Computed values

Fe11O12 (space group P-1, no. 2), (20-1) slab by r2SCAN+U -> adsorption energy of H2O on a metal or metalloid ion -0.69 eV, adsorption energy of CO on a metal or metalloid ion -0.52 eV, adsorption energy of CO on a metal or metalloid ion less that of H2O 0.17 eV
Cd2P2Se6 (space group R-3, no. 148) by HSE06+D3 -> volume 23.4 Å³/atom
PrAsO4 (space group I41/a) by r²SCAN -> volume 13.0 Å³/atom
Er3PdSn3 (space group C2/m, no. 12) by r²SCAN -> formation energy -0.86 eV/atom
BiInTe2 (space group R-3m, no. 166) by r2SCAN+rVV10 -> formation energy -0.29 eV/atom
Ra5Rh14B10 (space group Fmmm) by r²SCAN -> net magnetic moment 0.00 μB/atom
Cd2Sn2AsP3 (space group C2) by the study of doping limits (r2SCAN+rVV10, against HSE06's band edges) -> n-type doping limit below the conduction-band bottom -0.39 eV, p-type doping limit above the valence-band top 0.09 eV, lower doping limit -0.39 eV
L12 ScAl3 by PBEsol -> volume 16.9 Å³/atom
Cu3TaTe2Se2 (space group Cmm2, no. 35) by HSEsol -> theoretical band gap 1.86 eV
Eu2Y (space group I4/mmm), (107) surface by r2SCAN+rVV10 -> work function 2.88 eV
CdAl4Sb4S (space group R3m) by HSE06+D3 -> formation energy -0.31 eV/atom
GaGeTe (space group R-3m, no. 166), gap: HSE06, wavelength: 589, thickness: 500 by r2SCAN with independent particles and HSE06's gap -> spread of the onset of absorption between polarisations 0.09 eV, absorption coefficient at 589 nm 6.13 per μm, limiting solar efficiency of a film 500 nm thick 20.8 %, electronic permittivity by independent particles 9.79
ZnAs2 (space group P43212, no. 96) by the study of doping limits (r2SCAN, against HSE06's band edges) -> n-type doping limit below the conduction-band bottom -0.09 eV, p-type doping limit above the valence-band top -0.29 eV
ScIr3B (space group Pm-3m, no. 221), (210) slab by r2SCAN+rVV10 -> surface energy 2.73 J/m2
BaSrLa8Si6O26 (space group P3, no. 143) by r²SCAN -> bulk modulus 122 GPa
CaBi2O6 (space group P-31m, no. 162) by r2SCAN (on a learned potential's structures, which DFT didn't relax again where its forces were small, with any size correction from that potential's own relaxations) -> migration barrier for O by vacancies in all three directions 1.38 eV